Calculations on the CF2O adsorbate on Mo(110) with rev-vdW-DF2 (remark: some starts fell apart, so it may be short-lived) yield a zero-point energy change on adsorption of -0.05 eV, a net Bader charge on the adsorbate of -1.23 e, a work function change on adsorption (one adsorbate per 1.12 nm²) of 0.32 eV and a highest harmonic wavenumber of the adsorbate of 917 cm-1.